Computed values

Calculations on the etch step F2(g) → F (on 1 Ge) + F (on 1 Si) (F2 breaking its F-F bond) on Si$_{0.5}$Ge$_{0.5}$(100) p(2×2), clean, with buckled (asymmetric) dimers (computational cell spanning 1.22 nm² in the surface plane) with r²SCAN+rVV10 (remark: one random arrangement of the alloy) yield a change in the cell's outward dipole (with the products adsorbed, from the surface before the step) of -0.30 e Å.